* B2 rubidium chloride: r²SCAN+rVV10 elastic constant (C11) 48.3 GPa, elastic constant (C12) 11.0 GPa, elastic constant (C44) 12.0 GPa